Simulation summary

DFT (r2SCAN) gives IrNaRbO4 (#2) a maximum on-site magnetic moment of 0.91 μ_B, a magnetic polarization J of 0.00 T and an energy change from FM to the most stable non-FM ordering of -155 meV per magnetic atom.

DFT (r2SCAN) predicts that KLaTe4 (P4/nbm) has a formation energy of -1.20 eV per atom.

DFT (r2SCAN) predicts that GaPd2U (#62) has a maximum on-site magnetic moment of 2.46 μ_B, a magnetic polarization J of 0.00 T, an absolute DOS spin polarization at EF of 0.0 % and an energy change from FM to the most stable non-FM ordering of -10 meV per magnetic atom.

DFT (r2SCAN) gives V2B3 (Cmcm) (no spin) a shear modulus of elasticity of 253 GPa and a Young's modulus of elasticity of 590 GPa.